Simulation summary

According to HSE06+D3, KCdInAs2 [Pnma] has a ΔH$_f$ of -0.41 eV atom⁻¹.
At the r²SCAN level, rhombohedral Mn$_4$GeSi$_3$ [R3, #146] shows a ΔH$_f$ of -0.24 eV atom⁻¹.
According to r²SCAN, rhombohedral Ti$_7$N$_6$ [R$\bar{3}$, #148] has a ΔH$_f$ of -1.86 eV atom⁻¹.
At the r2SCAN+U level, triclinic Mo$_7$WO$_{24}$ [P1, #1] shows a ΔH$_f$ of -1.94 eV atom⁻¹.